the reaction Ru(dmbd)(CO)3* → Ru(CO)3* + dmbd* on Ru(0001) precovered with 10.1 H per nm² (1.59 nm² cell, dmbd: 2,3-dimethylbutadiene) was studied in harmonic transition-state theory on RPBE//rev-vdW-DF2 (remark: a ligand is bound by another atom than usual; the search may have missed a lower arrangement of the layer; a lower path may have been missed; only an estimate, as no saddle converged; may be too fast, as any rise to the separated fragments isn't counted), where its log10 of the forward rate constant in s⁻¹ (200 °C) equals 10.8, its log10 of the forward rate constant in s⁻¹ (300 °C) equals 11.4 and its log10 of the forward rate constant in s⁻¹ (400 °C) equals 11.9. Within harmonic transition-state theory on optB88-vdW//rev-vdW-DF2, the ligand-loss step (cyclo[C(CHCH3)CHCHCHCH])Ir(COD)(ad) → cyclo[C(CHCH3)CHCHCHCH](ad) + Ir(COD)(ad) on the (211) facet of Ir (cod: 1,5-cyclooctadiene) (remark: the same calculation in rev-vdW-DF2 missed its lab check on barriers; an adsorbate's ring lies on the surface, and has nearly left its metal) is found to have a log10 of the forward rate constant in s⁻¹ (200 °C) of 6.7, a log10 of the forward rate constant in s⁻¹ (300 °C) of 7.8 and a log10 of the forward rate constant in s⁻¹ (400 °C) of 8.6. the reaction HCOOH* → HCOO* + H* on Mo(110) precovered with 3.6 PF3 per nm² (1.12 nm² cell) was studied in harmonic transition-state theory on rev-vdW-DF2 (remark: this method missed its lab check on clean surfaces' barriers), where its log10 of the forward rate constant in s⁻¹ (200 °C) equals 7.7, its log10 of the forward rate constant in s⁻¹ (300 °C) equals 8.7, its log10 of the forward rate constant in s⁻¹ (400 °C) equals 9.4 and its log10 of the backward rate constant in s⁻¹ (300 °C, per site at unit coverages) equals -2.0. Within harmonic transition-state theory on optB88-vdW//rev-vdW-DF2, CHCCCH(a) → 2 CHC(a) over Rh(100) (remark: the same calculation in rev-vdW-DF2 missed its lab check on barriers) is found to have a log10 of the forward rate constant in s⁻¹ (200 °C) of -0.2, a log10 of the forward rate constant in s⁻¹ (300 °C) of 2.2, a log10 of the forward rate constant in s⁻¹ (400 °C) of 3.8, a log10 of the backward rate constant in s⁻¹ (300 °C, per site at unit coverages) of -0.6 and a log10 of the reaction probability per collision from the gas (300 °C) of 0.0.